r²SCAN+rVV10 gives the band of the O-H stretch of OH bonded to Si (mixed with the O-H stretch of weakly hydrogen-bonded OH bonded to Si; one mode per cell) at the reacting site after the step O-SiMe3* + AlMe3 → O-AlMe2* + SiMe4 (earlier: SiMe3(NMe2) binds at O-H and loses NMe2 as HNMe2) on α-cristobalite SiO₂(101) with a single-silanol density of 4.9 nm⁻² (cell area 1.6 nm²) (remark: such values missed their lab check in r2SCAN+rVV10; the product may have lower forms) a harmonic wavenumber of 3779 cm-1 and a harmonic wavenumber with D in place of H of 2752 cm-1.

r²SCAN+rVV10 predicts that a surface O atom (bonded to H and 2 La; accepting an H bond from O; 0.2 Å above the adsorbate-free surface's top heavy atom) beside intact adsorbed MeOH on hydroxylated hexagonal La2O3(0001), with 10.0 OH per nm² (coverage 0.83 per nm²) (remark: one of several forms of this termination; the surface is metastable, as it has a lower form; a bond of the surface opens) has a bond length O-H of 0.96 Å, a shortest bond length O-La of 2.55 Å, a longest bond length O-La of 2.57 Å and a hydrogen-bond length from H to its acceptor (accepted from O) of 1.52 Å.

RPBE//rev-vdW-DF2 predicts that the dissociation of adsorbed Ta(CH₃)₃Cl₂ into adsorbed Ta(CH₂)(CH₃)₂Cl₂ and H on the Cl-covered, Si-terminated TaSi₂(101̄2) surface (7.9 Cl nm⁻²) (surface cell area 1.53 nm²) (remark: the surface itself rearranges; counts from the reactant's rearranged layer; the top may be too high, as its layer is in a higher form than the reactant's; may include a further rebuilding of the surface) has an energy of the transition state relative to the gas-phase reactant of 3.45 eV.

HSE06 on r²SCAN geometries gives a Zn atom (bonded to 4 O; 2.44 Å from the defect) at interstitial H (charge -1; as a hydroxyl; nearest metals Zn at 2.4 Å, Zn at 2.4 Å, In at 2.6 Å, Zn at 2.7 Å and In at 2.9 Å) in amorphous ternary oxide containing indium and zinc in a mole ratio of 1 to 5 (remark: such values missed their lab check; a learned potential made the glass; it may ionize in a larger cell; metals trap two of the electrons, and in HSE06 such forms are almost never as stable as charge +1; the sign means little, as η is near 1) a quadrupole coupling C_Q of ⁶⁷Zn of -19.3 MHz.

r²SCAN-D4//ωB97X-D3(BJ) gives the product complex of the gas-phase ligand exchange Ru(CH2CHCH2)2(cod) + SiH2Cl2 → Ru(CH2CHCH2)(cod)Cl + SiH2ClCH2CHCH2 (singlet; cod: 1,5-cyclooctadiene) (remark: not checked against measurements) an enthalpy at 298 K relative to the separated reactants of 14.5 kJ/mol.

r²SCAN+rVV10 gives layered hexagonal (held flat) AlN with Ti on 2.08% of the cation sites and C on 2.08% of the anion sites (stress-free, one quasi-random Al47TiCN47 cell) an effective coordination number of Al of 4.7, a mean bond length of Al of 1.947 Å, an effective coordination number of Ti of 4.8, a mean bond length of Ti of 1.998 Å, an effective coordination number of N of 4.7 and a mean bond length of N of 1.948 Å.

r²SCAN molecular dynamics gives a primary knock-on antimony atom in AlSb (F4̄3m, No. 216) (struck atom bonded to 4 Al, 14.3 eV transferred, single event, 144 atoms per cell, 0 K, initial momentum along [1 0.08 0.09], 55° off the direction to a bonded atom, Al lying 4.9 Å downrange at a lateral offset of 1.6 Å) a kinetic energy of the struck atom (at 861.98 fs) of 0.25 eV.

LAK on r²SCAN geometries predicts that an O atom (bonded to 2 In and 2 Ga; to 1 In and 2 Ga without the defect; 2.84 Å from the defect) at interstitial H (charge -1; as H on metal; nearest metals Ga at 1.8 Å, In at 2.0 Å, In at 2.1 Å, Ga at 3.0 Å and Ga at 3.6 Å) in amorphous In-Ga oxide (In:Ga = 1:2) (remark: such values missed their lab check; a learned potential made the glass; usually not the lowest form at this charge) has a quadrupole coupling C_Q of ¹⁷O of -2.15 MHz.

r2SCAN meta-GGA predicts that an H atom (neighbours In at 1.83 Å (which has 5 O), Ga at 1.84 Å (4 O); nearest O at 2.32 and 2.53 Å) at an O vacancy holding two H (charge 0; as two H on metals; the missing O was bonded to 1 In, 1 Ga and 2 Zn; nearest metals Zn at 1.9 Å, Zn at 2.0 Å, In at 2.2 Å, Ga at 2.3 Å and Ga at 3.6 Å) in amorphous phase of In-Ga-Zn-O with 1:4:1 cation stoichiometry (remark: such values missed their lab check, which had only other elements; a learned potential made the glass; includes a lasting rearrangement of the glass) has a quadrupole coupling C_Q of ²H of 0.068 MHz and a field-gradient asymmetry η of 0.09.

DD-PBE0 on r²SCAN geometries gives an La atom inserted into amorphous HfSiO₄ (energetically preferred site of each cell, arithmetic mean over cells) (remark: not checked against measurements; a learned potential made the glass; a charge between them is left out, as it didn't stay on the guest) a transition level above valence band (+3/+1) of 5.06 eV.

PBEsol ΔSCF on r²SCAN+rVV10 geometries predicts that an F atom (bonded to C; F-C 1.32 Å; one of 2 alike) of intact adsorbed hexafluoroacetylacetone (enol) on bare MgO(100) (coverage 0.71 per nm²) (remark: not checked against measurements; at best metastable, as a reacted form is lower; a bond of the surface opens) has a core-level F 1s binding-energy shift (relative to F bonded to C in gaseous Hhfac, F-C 1.35 Å) of -1.34 eV.

HSE06 hybrid DFT predicts that O on N's site next to a vacancy of B in BN (F-43m) (charge -1, spin 1/2, about Cs symmetry, nucleus: N with 3 B at 1.47 to 1.49 Å, 2.74 Å from the atom with the most spin, mean of 2 alike) has a principal ¹⁴N hyperfine value (smallest in size) of 6.69 MHz, a principal ¹⁴N hyperfine value (middle in size) of 6.75 MHz, a principal ¹⁴N hyperfine value (largest in size) of 22.4 MHz and a core-polarization part of the isotropic ¹⁴N hyperfine coupling of -4.91 MHz.

HSE06 on r²SCAN geometries gives an O atom (bonded to 1 In, 1 Ga and 2 Zn; 2.91 Å from the defect) at an O vacancy (charge 0; the missing O was bonded to 2 Ga and 1 Zn; nearest metals Ga at 0.9 Å, Ga at 2.0 Å, Zn at 2.2 Å, Zn at 2.9 Å and Ga at 3.2 Å) in amorphous In-Ga-Zn oxide (In:Ga:Zn = 2:3:1) (remark: such values missed their lab check; a learned potential made the glass; includes a lasting rearrangement of the glass) a quadrupole coupling C_Q of ¹⁷O of 2.97 MHz.

RPBE//rev-vdW-DF2 predicts that Sc(MeCp)3 adsorbed on Al/Sc-terminated Al3Sc(111) precovered with 15.3 Al per nm² (2.03 nm² cell) (remark: the same calculation in rev-vdW-DF2 missed its lab check on clean surfaces; the surface itself rearranges) has an adsorption energy (negative if bound) of 0.01 eV and a change in adsorption energy from the clean surface (positive if weaker) of 0.15 eV.

r2SCAN meta-GGA gives Si on Hf's site next to a vacancy of O in HfSiO4 (I41/amd) (charge 0, atom: O with 2 Si at 1.67 to 1.71 Å and 1 Hf at 2.19 Å, 1.7 Å from the defect) a Bader charge of O (ground state) of -1.59 e and a change in the Bader charge of O (from the perfect crystal) of -0.11 e.

r²SCAN+rVV10 predicts that wurtzite ZnO with Co on 33.3% of the cation sites (stress-free, one quasi-random Zn32Co16O48 cell) (remark: an electronic state is unsure) has a mean Bader charge of Zn of 1.29 e, a mean Bader charge of Co of 1.28 e and a mean Bader charge of O of -1.29 e.

r²SCAN-D4//ωB97X-D3(BJ) gives the pre-reaction complex for the gas-phase abstraction reaction Ti(CH₃)Cl₃ + NH₂ → Ti(CH₂)Cl₃ + NH₃ (total electron spin 1/2) (remark: not checked against measurements) an enthalpy at 298 K relative to the separated reactants of -72.7 kJ/mol.

r²SCAN+rVV10 on r²SCAN geometries predicts that an Ag atom inserted into amorphous ZrSiO₄ (charge state -1, E_F at midgap, averaged over the lowest-energy site of each cell) (remark: not checked against measurements; a learned potential made the glass) has a solution energy (against bulk Ag) of 3.32 eV and a solution energy (against a free Ag atom) of 0.15 eV.

r²SCAN+rVV10 predicts that monoclinic (P21/c) Hf0.5Zr0.5O2 with Al on 12.5% of the cation sites and Mo on 6.25% of the cation sites (stress-free, one quasi-random Hf13Zr13Al4Mo2O64 cell) has a monoclinic angle of 98.5 degrees and a volume per cation site of 33.94 Å³.

harmonic transition-state theory on RPBE//rev-vdW-DF2 predicts that the reaction Cu(acac)2* → Cu(CH3C(O)CHC(CH2)O)(acac)* + H* on Al-terminated θ-CuAl2(001) precovered with 2.7 CH3CH(CH2)CH3 per nm² (1.83 nm² cell, acac: acetylacetonate) (remark: the surface itself rearranges; the layer rearranges into a higher form than its reference, and a lower one may exist; the search may have missed a lower arrangement of the layer; may be too fast, as any rise to the separated fragments isn't counted) has a log10 of the reaction probability per collision from the gas (300 °C, if the layer doesn't block it) of -17.0.

HSE06 hybrid DFT gives oxygen vacancy with incorporated sulfur near the interface between amorphous HfO₂ and the amorphous In₂O₃ beneath it (depth in a-HfO₂ = 0.0 Å, relative to interface 1) (remark: one site in one model; one charge is only metastable; the glass itself may hold the carrier; the defect moves or rebonds away from this site; includes a wider rearrangement of the stack; an unsure charge correction; its depth differs with its charge; this method missed its lab check) a transition level above valence band of amorphous In2O3 (+6/+5) of 2.86 eV.

rev-vdW-DF2 predicts that an ordered monolayer of the carboxylic acid C11H5F17O2 (R-COOH → RCOO* + H*, R = 1H,1H,2H,2H-perfluorodecyl, H* on a surface anion) on clean α-Al₂O₃(11̄02) surface (surface density 2.05 molecules per nm², 1 in each cell) (remark: this kind of calculation missed its lab check) has a monolayer thickness (from the uncoated surface's top atom to the molecules', not counting H) of 8.9 Å.

r2SCAN meta-GGA gives Ir at the Mo(001)/TiN(001) coincidence interface (1 solute per 0.79 nm², 8:9 surface unit cell match, twist angle 45°, TiN strain -0.7% and -0.7%) (remark: not checked against measurements; an idealized interface, with no sites tried inside the TiN; may not be fully relaxed) a free-surface segregation energy from a substitutional site in bulk Mo (negative if bound) (solute on the TiN fracture surface) of 2.52 eV.

HSE06-D3(BJ)//r²SCAN+rVV10 gives the ligand transfer F* + BCl3 → Cl* + BFCl2, which hands Cl to a top Mg atom (originally bonded to 5 F; already with 1 Cl in place of as many F) on MgF₂ surface with (110) orientation (1.58 nm² surface cell) (remark: not checked against measurements; a state may be metastable) a reaction energy (from the separated reactants to the separated products, in the surface's lowest form found) of -0.38 eV.

rev-vdW-DF2 predicts that Al(C₂H₅)F₂ on the mixed aluminum/ruthenium-terminated RuAl (110) surface has a zero-point energy change on adsorption of -0.01 eV, a net Bader charge on the adsorbate of 0.02 e, a work function change on adsorption (one adsorbate per 1.01 nm²) of 0.18 eV and a highest harmonic wavenumber of the adsorbate of 3006 cm-1.

r²SCAN+rVV10 on rescaled rev-vdW-DF2 geometries predicts that Sc in place of one Si atom 0.6 Å below the Co/Si-terminated CoSi(100) surface (remark: the same calculation in rev-vdW-DF2 missed its lab check on pure metals; the slab may have a lower magnetic state) has a segregation energy (from the like site 4.4 Å deep, negative if this site is favored) of -1.04 eV.

harmonic transition-state theory on RPBE//rev-vdW-DF2 gives CpIr(COD)* -> CpIr(cyclo[CCH₂CH₂CHCHCH₂CH₂CH])* + H* on iridium(211) (cod: 1,5-cyclooctadiene) (remark: the barrier may be far too high, as the path may not begin at the reactant's lowest pose) a log10 of the backward rate constant in s⁻¹ (300 °C, per site at unit coverages) of -6.1 and a log10 of the reaction probability per collision from the gas (300 °C) of -4.1.

HSE06 ΔSCF on r²SCAN+rVV10 geometries predicts that an In atom (in CH3In; bonded to C, and to 2 N of the surface) of reacted InMe3 (split into CH3In (on N) and 2 × CH3 (on Si)) on bare β-Si3N4(10-10) (coverage 0.76 per nm²) (remark: not checked against measurements; other products may be lower) has a core-level In 3d5/2 binding-energy shift (relative to In bonded to 3 C in gaseous InMe3) of 1.03 eV.

optB88-vdW//rev-vdW-DF2 gives the reaction Ni(PF3)4(g) + SiH3N(CH3)2(g) → NiSi(s) + 4 PF3(g) + CH3NCH2(g) + 2 H2(g) (remark: this method missed its lab check, putting depositions too far uphill) a reaction free energy with each gas at 1 bar (200 °C) of -1.60 eV, a reaction free energy with each gas at 1 bar (300 °C) of -2.31 eV and a reaction free energy with each gas at 1 bar (400 °C) of -3.02 eV.

DD-r²SCAN gives the Si_B–Si_B center in zinc-blende BAs (lowest-energy configuration for each charge state) (remark: the pair may not be bound; not checked against measurements) a lowest principal value of the elastic dipole (positive if it expands the crystal) (charge +2, Fermi level at the valence band top) of 24.6 eV, a middle principal value of the elastic dipole (positive if it expands the crystal) (charge +2, Fermi level at the valence band top) of 26.2 eV and a highest principal value of the elastic dipole (positive if it expands the crystal) (charge +2, Fermi level at the valence band top) of 26.2 eV.

PBEsol on HSE06 geometries gives Os on Zr's site in monoclinic ZrO2 (P21/c) (charge +3, spin 1/2, about C1 symmetry) a net spin on all the O atoms of 0.41 electrons, a net spin on all the Os atoms of 0.56 electrons and a net spin on all the Zr atoms of 0.03 electrons.

a mean-field microkinetic model on rev-vdW-DF2 (worse than guessing on published processes) predicts that Mo thermal ALD on Mo(110) with Mo(CH₂CHCH₂)₄ as the precursor and H₂O as the co-reactant (doses: 10 Pa for 2 s then 100 Pa for 10 s, with 5 s purges) (remark: this model missed its lab check; the precursor already loosens a ligand as it lands; the model has no sink for the precursor's carbon, so any that stays limits growth; saturation is unsure, as dense layers rebuild the surface; self-limited growth, with solid Mo2C favoured) has a net Mo growth per cycle (400 °C) of 0.56 atoms/nm².